Computed values

Compound; Method; Remark; Formation energy (against SiH4(g) and H2(g)) [eV]
atomic Si on Ru(10-15); rev-vdW-DF2; this method missed its lab check; -2.31